At the r2SCAN+rVV10 level, the reaction O-Ni(acac)* + HCOOH → O-Ni(O2CH)* + Hacac (co-reactant's ligand exchange; following O-H* + Ni(acac)2 → O-Ni(acac)* + Hacac; the grafted Ni is bonded to one O and one OH of the surface) on SiO2(101) surface (α-cristobalite) bearing 4.9 OH/nm² as single silanols (periodic surface cell, 1.63 nm²) shows a net Bader charge of the reacting Ni atom at the saddle point of 1.37 e and a net Bader charge of the reacting H atom at the saddle point of 0.65 e.